Simulation summary

When gaseous Si(NH3)⁻ (quartet, in loosely held pieces, anion of: amminesilicon) is calculated with ωB97X-D3(BJ), the zero-point energy EZP is 0.965 eV, the lowest harmonic vibrational frequency is 94 1/cm and the highest harmonic frequency is 3600 1/cm.
We ran ωB97X-D3(BJ) on gaseous B(SH)3⁻ (doublet, anion of: tris(sulfanyl)borane) (remark: the ion is at best metastable) and found that its zero-point energy EZP is 0.850 eV, its lowest harmonic vibrational frequency is 152 1/cm and its highest harmonic frequency is 2743 1/cm.
When gaseous Mo(PhEt)⁺ (doublet, cation of: (ethylbenzene)molybdenum) is calculated with ωB97X-D3(BJ), the zero-point energy EZP is 4.339 eV.
When gaseous GeOBr⁻ (singlet, anion of: bromooxogermanium) is calculated with ωB97X-D3(BJ), the zero-point energy EZP is 0.081 eV.
We ran ωB97X-D3(BJ) on gaseous SiHMe(OEt)2 (name: diethoxy(methyl)silane (DEMS)) and found that its zero-point energy EZP is 5.156 eV.
When gaseous Rh(CO)(PH3) (name: carbonyl(phosphine)rhodium) is calculated with ωB97X-D3(BJ), the zero-point energy EZP is 0.948 eV, the lowest harmonic vibrational frequency is 45 1/cm and the highest harmonic frequency is 2494 1/cm.
When gaseous ZrCpF⁻ (quartet, anion of: (cyclopentadienyl)fluorozirconium) is calculated with ωB97X-D3(BJ) (remark: a ground state's spin is unsure), the zero-point energy EZP is 2.286 eV.
We ran ωB97X-D3(BJ) on gaseous BeCl2⁻ (doublet, anion of: beryllium dichloride) and found that its zero-point energy EZP is 0.087 eV.
When gaseous RuF4⁺ (doublet, cation of: ruthenium tetrafluoride) is calculated with ωB97X-D3(BJ) (remark: a ground state's spin is unsure), the zero-point energy EZP is 0.232 eV, the lowest harmonic vibrational frequency is 53 1/cm and the highest harmonic frequency is 824 1/cm.
When gaseous TaCl4(SMe)⁻ (doublet, anion of: tetrachloro(methanethiolato)tantalum) is calculated with ωB97X-D3(BJ), the zero-point energy EZP is 1.202 eV.
When gaseous Cu(NH3)⁻ (singlet, anion of: amminecopper) is calculated with ωB97X-D3(BJ) (remark: the ion is at best metastable), the zero-point energy EZP is 0.962 eV, the lowest harmonic vibrational frequency is 127 1/cm and the highest harmonic frequency is 3579 1/cm.
When gaseous Sn(OH)2 (name: dihydroxotin) is calculated with ωB97X-D3(BJ), the zero-point energy EZP is 0.716 eV, the lowest harmonic vibrational frequency is 198 1/cm and the highest harmonic frequency is 3902 1/cm.
We ran ωB97X-D3(BJ) on gaseous In(O2CH) (name: (formato)indium) and found that its zero-point energy EZP is 0.620 eV, its lowest harmonic vibrational frequency is 172 1/cm and its highest harmonic frequency is 3031 1/cm.
When gaseous MgH(OEt)⁺ (doublet, cation of: ethoxohydridomagnesium) is calculated with ωB97X-D3(BJ), the zero-point energy EZP is 1.931 eV.